Calculated properties

ωB97X-D3(BJ) predicts that gaseous TiFCl3⁺ (doublet, cation of: trichlorofluorotitanium) has a lowest Hirshfeld atomic spin density among the Cl atoms of 0.01 and a maximum Hirshfeld atomic spin population for Cl of 0.51. r2SCAN-D4/SMD//B3LYP-D4 gives H2PO4⁻ attack on a Ga(OH)2(H2O)-NHGa(OH)2(H2O) cluster representing GaN with Ga–N bond rupture in aqueous medium (3 additional explicit waters, etchant concentration 1 mol/L, via initial coordination of the entering group to the metal) (remark: this method missed its lab check; includes the metal's uptake of water; the metal may hold too few waters; forms with a further bridge, which can be much lower, were left out) a free energy of the pre-reaction complex with respect to the isolated reactants at 25 °C of -26.8 kJ/mol, a ΔG‡(TS1) vs. separated reactants (Ga–O formation, 25 °C) of 0.6 kJ/mol, a G_rel of the intermediate after coordination of a new non-water ligand to the metal and before bond cleavage (25 °C, reference: separated reactants) of -47.9 kJ/mol, a free energy of the second transition state (Ga–N bond breaking) relative to the isolated reactants at 25 °C of 6.9 kJ/mol and a Gibbs free energy change from the separated reactants to the product complex at 25 °C of -48.5 kJ/mol. rev-vdW-DF2 predicts that the band of the antisymmetric Si-O stretch of O bonded to two Si (one mode per cell) at the reacting site after the step O-SiH2I* + H2O → O-SiH2(OH)* + HI (earlier: SiH2I2 binds at O-H and loses I as HI) on OH-terminated α-cristobalite SiO2(101) with 4.9 single Si-OH groups per nm² (lateral cell size 1.6 nm²) (remark: such values missed their lab check in r2SCAN+rVV10; the product may have lower forms) has a harmonic frequency of 1144 cm⁻¹. r2SCAN + Boltzmann transport with a constant mean free path gives Nb6Zn7 (space group R-3m) (r²SCAN geometry) (remark: not checked against measurements) a transverse orbital magnetoresistance Δρ/ρ at Bλ = 100 T nm (averaged over three axes) of 5.3 %, a transverse orbital magnetoresistance Δρ/ρ at Bλ = 1000 T nm (averaged over three axes) of 130 %, an orbital Δρ/ρ (B ∥ I, three-axis average, Bℓ = 100 T nm) of 2.6 % and an orbital Δρ/ρ (B ∥ I, three-axis average, Bℓ = 1000 T nm) of 36 %. r2SCAN + Boltzmann transport with a constant mean free path gives LaRuSi3 (space group I4mm) (r²SCAN geometry) (remark: this method missed its lab check; the bands' parts of the mean Hall coefficient nearly cancel, so unequal scattering could change even its sign) a weak-field ordinary Hall coefficient at 295 K with the magnetic field along the a axis of 1.12 ×10⁻¹⁰ m³/C, an ordinary part of the weak-field Hall coefficient at 295 K for H//c (R_H < 0 if electron-like) of 1.68 ×10⁻¹⁰ m³/C and a direction-averaged ordinary low-field Hall coefficient R_H at 295 K (negative for electrons) of 1.30 ×10⁻¹⁰ m³/C. r²SCAN predicts that interstitial hydrogen next to gallium-site silicon in beta-Ga2O3 (charge 0, at a 4-fold site of Ga, C1 symmetry, local vibrational mode: the 2nd highest of 5) has a kinetic energy distribution (KED) fraction for the H atom in the defect of 0.97. PBE0-D3(BJ)//ωB97X-D3(BJ) predicts that the gas-phase dissociative ionization e⁻ + GeH3(NHMe) → GeH3⁺ + NHMe + 2 e⁻ (remark: not checked against measurements) has a 0 K thermochemical limit for the reaction of 11.14 eV. RPBE + Boltzmann transport with electron-phonon scattering gives LiRhIn2 (space group Fm-3m) (remark: the same calculation in r2SCAN missed its lab check) a resistivity due to electron-phonon scattering at 295 K of 10.5 μΩ-cm and an electron mean free path at 295 K, ρλ/ρ_ph of 9.36 nm. rev-vdW-DF2 gives a vacancy of Mo beside a vacancy of Se in free-standing monolayer 2H-MoSe2 (remark: not checked against measurements) a complex binding energy (neutral pair from neutral constituents, energy cost of separating the pair) of 1.93 eV. r²SCAN predicts that Ge on Ga's site next to interstitial F in wurtzite GaN (space group P63mc) (charge 0) (remark: such values missed their lab check) has a mean N 1s BE shift vs. defect-free bulk in the initial-state approximation (2 atoms 1.9 Å from the defect centre, lower-valued of 2 groups at this distance) of 0.15 eV, an initial-state N 1s core-level binding energy shift relative to the pristine crystal for an atom 1.9 Å from the defect center (higher value of 2 inequivalent site types at that distance) of 0.21 eV, a N 1s XPS binding energy shift from the pristine host (initial-state approximation, one atom 2.9 Å away from the defect center) of 0.48 eV, an initial-state N 1s core-level binding-energy shift relative to the perfect crystal (single atom 3.0 Å from the defect center, lower value of the 2 inequivalent sites at that distance) of -0.40 eV and an average initial-state N 1s core-level shift (CLS, binding-energy scale) from pristine bulk for 2 atoms in the shell 3.0 Å from the defect center, higher in value of the shell's 2 environments of -0.33 eV. r2SCAN+rVV10//rev-vdW-DF2 gives atomic B adsorbed on Ru/Si-terminated CsCl-type RuSi(110) (remark: the same calculation in rev-vdW-DF2 missed its lab check) a formation energy with BH3(g) and H2(g) as reference states of -0.23 eV. a mean-field microkinetic model on r2SCAN+rVV10//rev-vdW-DF2 (worse than guessing on published processes) predicts that thermal atomic layer deposition of PtSi on the silicon-terminated PtSi(011) surface (lattice parameters b < a < c) from Pt(CH3)2(CO)2 followed by SiH4 and then H2 (doses: 10 Pa for 2 s then 100 Pa for 10 s then 100 Pa for 10 s, with 5 s purges) (remark: this model missed its lab check; growth from the precursor alone may be false; the model has no sink for the precursor's carbon, so any that stays limits growth; saturation is unsure, as dense layers rebuild the surface; no growth of PtSi, with solid C favoured; that may be false, as this functional puts deposition too far uphill) has a net growth per cycle of platinum at a deposition temperature of 100 °C of 0.00 atoms/nm² and a net growth per cycle of silicon at a deposition temperature of 100 °C of 0.00 atoms/nm².